Relaxed structures from a DFT study of NO on S's site in free-standing monolayer 1T-SnS2

They can include metastable forms and reference structures, such as a clean host or a free molecule. Learned potentials proposed many of the starting structures, and made any amorphous part.

A slab (NOS71Sn36, net moment 1 μB), relaxed in HSE06:
109
Lattice="21.9573 0 0 -10.9787 19.0156 0 0 0 19" pbc="T T F"
S 20.106 1.04 7.628
S 0.004 4.254 7.626
S 18.216 4.273 7.602
S 1.876 1.029 7.704
S 16.449 1.051 7.712
S 14.61 4.232 7.73
S -1.835 7.414 7.712
S 1.845 7.4 7.743
S 16.448 7.416 7.73
S 7.322 16.888 7.744
S 5.509 1.05 7.778
S 9.152 1.055 7.784
S 12.8 1.056 7.763
S 3.664 4.22 7.758
S 7.311 4.222 7.789
S 10.965 4.228 7.774
S 5.485 7.389 7.785
S 9.139 7.397 7.785
S 12.792 7.404 7.763
S -3.664 10.571 7.762
S 0.006 10.569 7.761
S 3.664 10.563 7.779
S 7.317 10.566 7.787
S 10.972 10.572 7.784
S 14.629 10.575 7.774
S -5.486 13.732 7.783
S -1.826 13.732 7.777
S 1.835 13.731 7.777
S 5.492 13.731 7.779
S 9.152 13.741 7.785
S 12.807 13.742 7.788
S -7.304 16.889 7.778
S -3.65 16.897 7.783
S 0.003 16.9 7.777
S 3.659 16.896 7.761
S 10.986 16.903 7.759
Sn 20.063 3.208 8.895
Sn 0.02 0.012 9.149
Sn 18.304 0.006 9.145
Sn 1.829 3.146 9.146
Sn 16.457 3.169 9.143
Sn -3.665 6.349 9.143
Sn -0.002 6.331 9.144
Sn 10.98 -0.001 9.227
Sn 14.638 0 9.197
Sn 5.484 3.154 9.239
Sn 9.145 3.167 9.235
Sn 12.804 3.171 9.209
Sn 3.645 6.322 9.225
Sn 7.31 6.334 9.237
Sn 10.971 6.34 9.225
Sn 14.631 6.343 9.188
Sn -5.493 9.511 9.208
Sn -1.83 9.508 9.196
Sn 1.827 9.502 9.214
Sn 5.485 9.503 9.234
Sn 9.145 9.51 9.235
Sn 12.803 9.513 9.224
Sn -7.319 12.681 9.234
Sn -3.658 12.676 9.227
Sn 0.002 12.675 9.223
Sn 3.662 12.676 9.23
Sn 7.321 12.683 9.233
Sn 10.978 12.687 9.236
Sn -5.483 15.845 9.236
Sn -1.826 15.844 9.231
Sn 1.833 15.846 9.223
Sn -9.138 15.858 9.239
Sn 5.493 15.852 9.214
Sn 9.156 15.867 9.226
Sn -7.313 19.012 9.217
Sn -3.655 19.011 9.236
N 0.135 2.037 10.187
S 18.384 2.154 10.524
S -1.822 5.188 10.524
S 14.668 2.123 10.636
S 1.776 5.258 10.628
S 16.487 5.272 10.599
S -3.653 8.421 10.636
S -0.015 8.423 10.634
S 5.506 17.987 10.634
S 9.143 18.017 10.629
S 3.655 2.099 10.664
S 7.325 2.111 10.688
S 10.992 2.115 10.675
S 5.474 5.275 10.681
S 9.148 5.283 10.683
S 12.819 5.283 10.657
S 3.643 8.438 10.672
S 14.642 8.442 10.657
S 7.313 8.45 10.686
S 10.979 8.451 10.678
S -5.484 11.608 10.675
S -1.828 11.607 10.666
S 1.827 11.612 10.673
S 5.487 11.622 10.682
S 9.147 11.626 10.686
S 12.808 11.621 10.682
S -7.314 14.785 10.688
S -3.652 14.782 10.683
S 0.006 14.786 10.677
S 3.666 14.797 10.673
S 7.323 14.811 10.672
S 10.977 14.807 10.681
S -9.138 17.969 10.665
S -5.483 17.955 10.68
S -1.82 17.956 10.683
S 1.843 17.965 10.666
O -0.032 2.134 11.398

A slab (NOS71Sn36, charge -1), relaxed in HSE06:
109
Lattice="21.9573 0 0 -10.9787 19.0156 0 0 0 19" pbc="T T F"
S 0.133 4.204 7.634
S 1.941 0.975 7.657
S 5.574 1.022 7.818
S 20.087 1.056 7.783
S 3.744 4.2 7.767
S -7.274 16.847 7.837
S 10.979 16.892 7.822
S 9.202 1.031 7.923
S 7.371 4.211 7.863
S 11.003 4.213 7.939
S 1.818 7.388 7.917
S 5.494 7.399 7.891
S 9.151 7.402 7.912
S 7.3 10.575 7.943
S 10.969 10.571 7.938
S -5.466 13.708 7.948
S 9.133 13.748 7.927
S 12.807 13.729 7.904
S -3.61 16.863 7.92
S 12.835 1.049 7.989
S 16.468 1.103 8.006
S 14.642 4.229 8.013
S 12.802 7.403 7.973
S -3.658 10.547 8.04
S 3.626 10.55 7.993
S 14.632 10.566 7.983
S -1.81 13.7 8.004
S 1.828 13.711 8.018
S 5.474 13.741 7.986
S 0.033 16.879 7.984
S 3.67 16.908 8.004
S 7.306 16.934 7.951
S 18.294 4.308 8.08
S -1.909 7.349 8.119
S 16.456 7.401 8.087
S -0.034 10.519 8.052
Sn 1.812 3.079 9.115
Sn 0.054 0.1 9.154
Sn -1.608 3.139 9.221
Sn -7.282 18.995 9.209
Sn 5.496 3.149 9.257
Sn 0.034 6.184 9.309
Sn 3.667 6.266 9.294
Sn 7.315 6.32 9.329
Sn -9.155 15.884 9.298
Sn 9.17 15.904 9.344
Sn -3.632 18.997 9.336
Sn 18.337 0.068 9.395
Sn 9.16 3.16 9.355
Sn 12.828 3.175 9.431
Sn 10.953 6.334 9.384
Sn 5.469 9.486 9.39
Sn 9.129 9.514 9.377
Sn 12.783 9.523 9.42
Sn -7.336 12.706 9.392
Sn 7.316 12.693 9.4
Sn 10.965 12.702 9.367
Sn -5.473 15.833 9.353
Sn -1.809 15.824 9.421
Sn 5.509 15.866 9.435
Sn 0.027 19.007 9.418
Sn 14.67 0.018 9.455
Sn 16.528 3.217 9.497
Sn 14.58 6.338 9.476
Sn -1.854 9.444 9.545
Sn 1.798 9.432 9.464
Sn 16.433 9.545 9.495
Sn 0.001 12.637 9.478
Sn -3.657 12.655 9.45
Sn 3.656 12.653 9.451
Sn 1.848 15.835 9.457
Sn 18.188 6.372 9.624
O 0.135 2.043 9.929
N -1.137 4.805 10.409
S 3.611 2.069 10.642
S 1.928 5.109 10.691
S 5.51 5.236 10.749
S -9.158 18.048 10.671
S 9.27 18.065 10.737
S 7.297 2.101 10.765
S 18.48 2.161 10.821
S 9.118 5.274 10.808
S 3.674 8.367 10.826
S 7.309 8.429 10.811
S 10.933 8.461 10.839
S 9.144 11.637 10.831
S 12.772 11.664 10.839
S 7.364 14.826 10.842
S 10.989 14.84 10.785
S -7.351 14.851 10.796
S -5.496 17.965 10.752
S -1.831 17.957 10.841
S 10.969 2.112 10.85
S 14.658 2.112 10.904
S 12.714 5.291 10.883
S 0.001 8.3 10.89
S 14.558 8.489 10.91
S -1.831 11.617 10.935
S 1.838 11.575 10.911
S 5.504 11.604 10.863
S -5.551 11.698 10.895
S -3.667 14.798 10.857
S 0.008 14.783 10.899
S 3.682 14.783 10.894
S 1.844 17.957 10.891
S 5.544 17.982 10.877
S 16.257 5.273 10.997
S -3.766 8.604 11.013
S -2.308 5.434 11.366

A slab (NOS71Sn36, charge +2, net moment 1 μB), relaxed in rev-vdW-DF2:
109
Lattice="22.0974 0 0 -11.0487 19.1369 0 0 0 19" pbc="T T F"
S 1.006 5.348 7.423
S 1.851 1.113 8.243
S 1.776 7.194 8.151
S 20.187 1.11 8.286
S 3.719 4.174 8.331
S 5.53 7.442 8.336
S 7.347 16.998 8.346
S 11.043 17.011 8.287
S 5.546 1.051 8.383
S 9.207 1.051 8.431
S 12.887 1.056 8.434
S 16.559 1.072 8.405
S 7.372 4.23 8.393
S 11.065 4.242 8.414
S 14.769 4.25 8.425
S 9.222 7.437 8.374
S 12.915 7.434 8.41
S 7.359 10.637 8.364
S 11.062 10.624 8.378
S 14.761 10.617 8.428
S -5.508 13.801 8.432
S 5.505 13.806 8.402
S 9.206 13.816 8.355
S 12.902 13.814 8.37
S -7.36 17.008 8.356
S -3.674 16.993 8.428
S 3.663 17.001 8.426
S 18.521 4.25 8.453
S 16.621 7.425 8.459
S -3.642 10.593 8.492
S 3.586 10.6 8.495
S -1.831 13.786 8.479
S 1.82 13.791 8.497
S -0.004 16.995 8.457
S -1.76 7.374 8.571
S 0.056 10.56 8.58
N 0.347 4.626 8.681
Sn -0.01 0.073 9.665
Sn 1.774 3.143 9.798
Sn 3.752 6.284 9.769
Sn 7.398 6.366 9.844
Sn 5.544 9.569 9.835
Sn 11.054 12.762 9.847
Sn 9.225 15.962 9.811
Sn 12.871 15.969 9.816
Sn -7.365 19.13 9.815
Sn 7.336 19.091 9.833
Sn 11.042 -0.001 9.931
Sn 5.537 3.151 9.882
Sn 9.215 3.183 9.9
Sn 12.893 3.183 9.911
Sn 16.568 3.168 9.912
Sn 11.062 6.374 9.885
Sn 14.733 6.372 9.912
Sn 9.218 9.569 9.853
Sn 12.892 9.567 9.888
Sn 16.567 9.559 9.947
Sn 3.712 12.801 9.945
Sn 7.385 12.765 9.862
Sn 14.721 12.763 9.895
Sn -5.534 15.946 9.897
Sn 5.525 15.947 9.88
Sn -1.854 15.955 9.946
Sn 1.836 15.96 9.95
Sn -3.683 19.122 9.912
Sn 3.669 19.129 9.914
Sn 20.207 3.04 9.955
Sn 18.406 6.347 9.965
Sn -1.855 9.563 10.022
Sn -3.696 12.757 9.958
Sn -0.025 12.803 10.012
Sn -0.035 6.332 10.16
Sn 1.842 9.773 10.204
O -0.029 2.231 10.48
S -9.285 18.192 11.245
S 3.573 2.117 11.308
S 1.908 5.241 11.347
S 5.513 5.316 11.327
S 3.634 8.381 11.293
S 7.343 8.492 11.329
S 9.209 11.695 11.34
S 7.394 14.911 11.334
S 11.045 14.918 11.314
S 9.267 18.172 11.253
S 18.439 2.046 11.407
S 7.337 2.124 11.39
S 11.046 2.131 11.403
S 14.75 2.117 11.401
S 9.202 5.32 11.367
S 12.899 5.309 11.39
S 16.593 5.273 11.416
S 11.039 8.503 11.361
S 14.73 8.488 11.404
S -5.535 11.69 11.419
S 5.534 11.668 11.367
S 12.877 11.702 11.364
S -7.406 14.924 11.353
S -3.702 14.891 11.418
S 3.709 14.905 11.416
S -5.566 18.087 11.361
S -1.856 18.082 11.419
S 1.844 18.082 11.422
S 5.542 18.066 11.367
S -1.779 5.107 11.459
S -3.665 8.45 11.47
S 0.044 8.477 11.522
S -1.839 11.691 11.48
S -0.01 14.916 11.461
S 1.862 11.815 11.577

A slab (NOS71Sn36, charge +1), relaxed in rev-vdW-DF2:
109
Lattice="22.0974 0 0 -11.0487 19.1369 0 0 0 19" pbc="T T F"
S 1.995 7.543 7.647
S 1.909 1.015 7.665
S -0.069 4.257 7.707
S 20.182 1.018 7.761
S 3.698 4.246 7.787
S -1.891 7.445 7.791
S -7.345 16.983 7.826
S 11.041 16.974 7.792
S 5.567 1.061 7.852
S 7.389 4.25 7.924
S 5.564 7.442 7.878
S 16.523 7.443 7.908
S -3.7 10.644 7.871
S 0.004 10.637 7.877
S 7.374 10.629 7.924
S 11.041 10.616 7.923
S 14.707 10.629 7.901
S 3.711 10.663 7.892
S -5.52 13.819 7.883
S -1.83 13.828 7.916
S 5.522 13.822 7.943
S 9.197 13.808 7.899
S 12.883 13.806 7.868
S -3.658 17.013 7.91
S 7.339 16.99 7.902
S 9.237 1.068 7.963
S 12.907 1.074 8.019
S 16.556 1.093 7.998
S 11.074 4.244 8.002
S 14.768 4.245 8.048
S 18.462 4.243 8.047
S 9.222 7.431 7.95
S 12.887 7.424 7.97
S 1.851 13.828 7.951
S 0.019 17.023 7.971
S 3.683 17.023 7.983
Sn 0.176 6.475 8.886
Sn 0.033 0.041 9.165
Sn 1.776 3.099 9.161
Sn -1.718 3.01 9.317
Sn 5.503 3.175 9.338
Sn 3.71 6.336 9.28
Sn 18.334 6.436 9.332
Sn -1.861 9.585 9.332
Sn 1.867 9.602 9.317
Sn -9.215 15.963 9.309
Sn 9.226 15.958 9.35
Sn -7.354 19.125 9.264
Sn 7.369 6.368 9.408
Sn 5.534 9.561 9.384
Sn 9.204 9.566 9.422
Sn 12.875 9.575 9.419
Sn 16.545 9.612 9.377
Sn -7.379 12.781 9.369
Sn -3.686 12.771 9.378
Sn -0.001 12.771 9.407
Sn 3.692 12.762 9.429
Sn 7.374 12.759 9.414
Sn 11.046 12.762 9.38
Sn 5.527 15.936 9.44
Sn -5.523 15.95 9.361
Sn -1.838 15.953 9.422
Sn -3.678 19.134 9.401
Sn 7.364 19.096 9.38
Sn 11.053 0 9.478
Sn 9.203 3.184 9.453
Sn 12.898 3.184 9.518
Sn 16.613 3.176 9.544
Sn 11.038 6.374 9.466
Sn 14.698 6.383 9.478
Sn 1.845 15.95 9.46
Sn 3.689 19.132 9.497
O 0.072 2.04 9.98
S 1.659 5.263 10.607
S 3.561 2.125 10.739
S -0.046 8.316 10.691
S -9.242 18.156 10.73
S 5.457 5.293 10.84
S 3.618 8.438 10.794
S -3.694 8.58 10.844
S -7.39 14.924 10.833
S 11.065 14.912 10.833
S -5.563 18.087 10.83
S 9.302 18.146 10.774
S 7.305 2.125 10.884
S 18.538 2.05 10.908
S 9.174 5.313 10.934
S 7.337 8.492 10.894
S 11.042 8.516 10.923
S 14.745 8.529 10.904
S 1.823 11.639 10.878
S -5.537 11.723 10.86
S -1.836 11.669 10.856
S 5.519 11.669 10.895
S 9.213 11.701 10.892
S 12.892 11.715 10.874
S -3.696 14.882 10.874
S -0.007 14.87 10.918
S 3.686 14.862 10.933
S 7.403 14.901 10.887
S -1.863 18.068 10.922
S 5.563 18.056 10.93
S 11.031 2.123 10.972
S 14.762 2.116 11.005
S 12.882 5.328 10.98
S 16.597 5.337 10.978
S 1.843 18.062 10.967
N -1.48 4.314 11.093
S -2.232 5.628 11.353

A slab (NOS71Sn36, net moment 1 μB), relaxed in rev-vdW-DF2:
109
Lattice="22.0974 0 0 -11.0487 19.1369 0 0 0 19" pbc="T T F"
S 1.953 0.983 7.636
S 0.09 4.225 7.621
S 20.224 1.012 7.703
S 5.607 1.039 7.814
S 3.749 4.234 7.766
S -7.318 16.959 7.81
S 11.055 16.978 7.78
S 9.263 1.05 7.917
S 16.584 1.102 7.942
S 7.41 4.242 7.87
S 11.077 4.245 7.927
S 1.845 7.446 7.855
S 5.523 7.439 7.883
S 9.199 7.442 7.9
S 12.863 7.45 7.909
S 16.51 7.485 7.911
S -3.673 10.635 7.945
S 7.342 10.632 7.92
S 11.025 10.635 7.895
S 14.705 10.655 7.895
S -5.502 13.808 7.897
S 9.188 13.82 7.89
S 12.884 13.816 7.859
S -3.631 16.987 7.898
S 7.353 17.014 7.899
S 12.927 1.064 7.962
S 14.759 4.258 7.958
S 18.459 4.344 8.01
S -1.92 7.418 7.998
S -0.017 10.605 7.979
S 3.656 10.617 7.957
S -1.815 13.805 7.955
S 1.847 13.807 7.979
S 5.509 13.817 7.952
S 0.038 17.001 7.959
S 3.699 17.017 7.967
Sn 0.063 0.056 9.147
Sn 1.829 3.082 9.126
Sn -1.618 3.068 9.178
Sn 0.045 6.269 9.245
Sn -7.322 19.109 9.231
Sn 5.53 3.166 9.296
Sn 3.683 6.31 9.317
Sn -9.208 15.972 9.299
Sn 9.231 15.98 9.338
Sn 18.458 0.025 9.361
Sn 9.222 3.182 9.39
Sn 12.919 3.196 9.433
Sn 16.648 3.217 9.445
Sn 7.357 6.361 9.366
Sn 11.024 6.378 9.396
Sn 14.671 6.397 9.412
Sn 18.266 6.498 9.421
Sn 1.817 9.514 9.442
Sn 5.505 9.544 9.404
Sn 9.185 9.57 9.389
Sn 12.857 9.589 9.387
Sn 16.521 9.639 9.402
Sn -7.386 12.795 9.37
Sn -3.681 12.758 9.419
Sn 7.363 12.763 9.407
Sn 11.035 12.775 9.363
Sn -5.504 15.941 9.356
Sn -1.818 15.939 9.426
Sn 5.544 15.954 9.431
Sn -3.651 19.124 9.364
Sn 0.031 19.135 9.437
Sn 14.769 0.015 9.45
Sn -1.855 9.555 9.474
Sn 0.005 12.741 9.462
Sn 3.681 12.737 9.452
Sn 1.863 15.944 9.459
O 0.114 2.038 9.96
N -1.226 4.864 10.402
S 3.615 2.083 10.704
S 1.852 5.136 10.724
S -9.218 18.151 10.712
S 7.343 2.116 10.836
S 18.623 2.167 10.816
S 5.515 5.269 10.817
S -7.391 14.934 10.829
S 11.064 14.921 10.819
S -5.531 18.078 10.806
S 9.33 18.166 10.758
S 11.061 2.134 10.906
S 14.792 2.147 10.925
S 9.189 5.31 10.873
S 12.856 5.334 10.907
S 16.49 5.35 10.937
S -0.038 8.356 10.875
S 3.665 8.414 10.867
S 7.351 8.482 10.871
S 11.023 8.515 10.874
S 14.685 8.541 10.88
S -3.789 8.606 10.925
S 1.834 11.646 10.936
S -1.851 11.688 10.938
S 5.531 11.672 10.907
S 9.208 11.703 10.871
S 12.869 11.725 10.856
S -5.574 11.751 10.888
S -3.689 14.889 10.888
S 0.01 14.88 10.934
S 3.706 14.878 10.931
S 7.412 14.915 10.877
S -1.835 18.075 10.895
S 1.871 18.082 10.933
S 5.59 18.101 10.899
S -2.385 5.39 11.379

A slab (NOS71Sn36, charge -1), relaxed in rev-vdW-DF2:
109
Lattice="22.0974 0 0 -11.0487 19.1369 0 0 0 19" pbc="T T F"
S 1.961 0.984 7.632
S 0.14 4.234 7.606
S 20.217 1.047 7.742
S 5.617 1.032 7.805
S 3.774 4.229 7.75
S -7.312 16.952 7.818
S 11.054 16.991 7.796
S 9.265 1.042 7.919
S 7.423 4.241 7.858
S 11.076 4.242 7.934
S 9.213 7.45 7.906
S 1.848 7.452 7.884
S 5.537 7.451 7.882
S 7.349 10.643 7.935
S 11.04 10.639 7.926
S -5.494 13.795 7.935
S 9.192 13.834 7.912
S 12.893 13.814 7.887
S -3.628 16.973 7.912
S 7.351 17.039 7.931
S 12.917 1.06 7.982
S 16.57 1.112 7.985
S 14.739 4.259 8
S 18.409 4.338 8.045
S 12.883 7.453 7.959
S -3.677 10.616 8.025
S -0.03 10.592 8.038
S 3.654 10.623 7.985
S 14.726 10.635 7.966
S -1.819 13.791 7.996
S 1.842 13.802 8.012
S 5.509 13.829 7.978
S 0.035 16.99 7.979
S 3.693 17.018 7.995
S -1.919 7.405 8.084
S 16.555 7.456 8.053
Sn 1.833 3.098 9.123
Sn 0.059 0.094 9.155
Sn -1.619 3.148 9.202
Sn -7.323 19.116 9.224
Sn 5.534 3.172 9.282
Sn 0.053 6.24 9.286
Sn 3.696 6.31 9.313
Sn -9.208 15.984 9.312
Sn 18.458 0.068 9.403
Sn 9.222 3.183 9.387
Sn 7.365 6.362 9.359
Sn 11.026 6.377 9.412
Sn 5.509 9.549 9.417
Sn 9.191 9.576 9.404
Sn 12.867 9.586 9.439
Sn -7.379 12.788 9.411
Sn 7.366 12.775 9.425
Sn 11.039 12.784 9.386
Sn -5.504 15.935 9.374
Sn -1.819 15.928 9.449
Sn 9.231 16.004 9.358
Sn -3.652 19.121 9.362
Sn 0.029 19.131 9.448
Sn 14.766 0.021 9.478
Sn 12.913 3.198 9.459
Sn 16.635 3.237 9.508
Sn 14.675 6.383 9.493
Sn 1.815 9.498 9.485
Sn 16.539 9.609 9.51
Sn -3.678 12.737 9.474
Sn 0.003 12.721 9.505
Sn 3.682 12.736 9.48
Sn 1.862 15.939 9.485
Sn 5.547 15.97 9.458
Sn 18.295 6.424 9.61
Sn -1.861 9.509 9.558
O 0.134 2.057 9.964
N -1.125 4.832 10.452
S 3.629 2.085 10.693
S 1.928 5.142 10.731
S -9.217 18.164 10.714
S 7.342 2.117 10.828
S 5.543 5.273 10.808
S -7.396 14.948 10.849
S 11.064 14.936 10.835
S -5.532 18.081 10.807
S 9.337 18.182 10.779
S 11.042 2.13 10.916
S 18.606 2.185 10.861
S 9.179 5.311 10.873
S 12.804 5.332 10.943
S -0.002 8.344 10.934
S 3.7 8.42 10.884
S 7.359 8.485 10.874
S 11.009 8.518 10.899
S 5.544 11.68 10.925
S 9.209 11.713 10.889
S 12.858 11.738 10.893
S -5.586 11.769 10.95
S -3.69 14.893 10.917
S 7.418 14.925 10.897
S -1.841 18.075 10.904
S 5.588 18.103 10.93
S 14.761 2.132 10.961
S 16.374 5.31 11.043
S 14.658 8.543 10.961
S 1.852 11.648 10.973
S -1.841 11.687 10.993
S 0.011 14.88 10.962
S 3.71 14.881 10.956
S 1.86 18.076 10.953
S -3.784 8.656 11.058
S -2.302 5.457 11.394
